Cu5Si (Cm) | DFT-r2SCAN | mean density of states in a window of roughly ±0.4 eV centred on EF: 0.287 states/eV per atom